With PET-OMat-S (machine-learned potential), we obtain for Ge4S2SeTe (Cm) (remark: doubtful: it includes the strain energy of another functional's geometry) an energy relative to the Pm ordering with 22% unlike pairs of -1.422 meV atom⁻¹.